Calculated properties

Task: estimate the DFT (r2SCAN) result for Al substituting for Ru at the Σ5 (310)[001] symmetric tilt grain boundary in CsCl-type RuAl (substituting for Ru 1.7 Å from the boundary plane, one antisite atom per 0.84 nm²) (remark: not checked against measurements).
Answer: segregation energy relative to a substitutional site in bulk RuAl (negative = favorable segregation) 0.19 eV